| Compound | Method | Level position in the gap, E_t − E_VBM [eV] | Barrier to non-radiative hole capture [eV] | log₁₀ of the hole capture coefficient C_p [cm³/s] | Optical emission energy E_em [eV] |
|---|---|---|---|---|---|
| Sb incorporated into GaN | VASP (PBE+U) | 0.8243 | 0.306 | -9.67 | 2.20 |